DFT results

r2SCAN gives vacancy-mediated migration of Mg in tungsten semicarbide [P-31m] (occupying the W lattice site, associated with a missing W atom) a net Bader charge of the Mg atom in the transition state of 1.66 e, a μ(Mg) at the transition state of 0 μB, a saddle-point relaxation volume of -5.9 Å^3 and a minimum Mg-C distance at the transition state of 2.16 Å.

r2SCAN predicts that one excess Mg atom in rhodium silicide [Pnma] (in a Si site, the original Si pushed off it) has a net Bader charge of magnesium of 1.59 e, a Mg magnetic moment of 0 μB, a relaxation volume of 18.4 Å^3, a nearest Mg–Si separation of 2.40 Å and a nearest Mg–Rh separation of 2.42 Å.

r2SCAN predicts that an extra Mg atom in borophosphosilicate glass with three B and two P to 14 Si (charge 0, mean over cells) (remark: the glass is a bond-switching model) has a q_Bader(Mg) at the migration saddle of 1.78 e, a total magnetization at the diffusion saddle point of 0.0 μB, a first-neighbor distance of Mg at the saddle point for migration of 1.92 Å and a saddle-point strain energy of the amorphous network during migration of 9.13 eV.

r2SCAN gives an Mg atom dissolved interstitially in amorphous CaMgSi2O6 (charge state +2, ground-state site in each structural model, averaged over models) (remark: a learned potential made the glass) a QB(Mg) of 1.77 e and a net spin magnetization of 0.0 μB.

r2SCAN predicts that brittle cleavage along a (111) sheet of Mg solutes occupying Ir lattice sites in iridium [Fm-3m] (3.91 Mg atoms/nm² (1 per 4 primitive in-plane cells), charge-neutral supercell, cleavage plane between atomic layers 2.22 Å apart, Mg in the crystal prior to cleavage) has a net Bader charge of magnesium of 1.59 e, a nearest Mg–Ir separation of 2.718 Å and a dilation normal to the plane of the sheet of 0.04 Å.

r2SCAN gives a vacancy of O next to interstitial H in MgO [Fm-3m] (charge +1) (remark: the H fills the vacancy) an average Bader charge of 6 Mg atoms 2.2 Å from the defect center of 1.66 e and an average Bader charge of 9 O atoms 2.9 Å from the defect center of -1.67 e.

r2SCAN gives vacancy-mediated migration of Mg in vanadium mononitride [P-6m2] (occupying the V lattice site, associated with a missing V atom) (remark: a structure wasn't relaxed in its final electronic state) a net Bader charge of the Mg atom in the transition state of 1.70 e, a μ(Mg) at the transition state of 0.05 μB, a saddle-point relaxation volume of 3.7 Å^3, a minimum Mg-N distance at the transition state of 2.08 Å and a minimum Mg-V distance at the transition state of 2.63 Å.